Simulation summary

* ZrMo4, thin film exposing the (100) face, ≈7-Å-thick layer, film plane {210} in the underlying cubic frame: hybrid DFT (HSE06) calculated VBM–CBM gap 0.0 eV
* BaSr5ZrO8 (Immm): hybrid DFT (HSE06) calculated VBM–CBM gap 4.8 eV